Calculated properties

formula	symmetry	functional	energy above hull (E_hull) [meV per atom]	ρ [g/cm3]
TlPu3O9	P-1	r²SCAN+U	196	8.07